Simulation summary

## c-boron monophosphide, O_P
DD-RSH-CAM results
shortest O–B bond length, q = +1: 1.67 angstrom
O displacement from the ideal lattice site, charge state +1: 0.34 angstrom
shortest O–B bond length, q = 0: 1.63 angstrom
O displacement from the ideal lattice site, charge state 0: 0.42 angstrom
shortest O–B bond length, q = -1: 1.46 angstrom
O displacement from the ideal lattice site, charge state -1: 0.54 angstrom

## c-boron nitride, O_N
HSE06 results
shortest O–B bond length, q = -1: 1.53 angstrom
O displacement from the ideal lattice site, charge state -1: 0.18 angstrom

## cubic boron monoarsenide, O_As
r²SCAN results
shortest O–B bond length, q = +1: 1.47 angstrom
O displacement from the ideal lattice site, charge state +1: 0.58 angstrom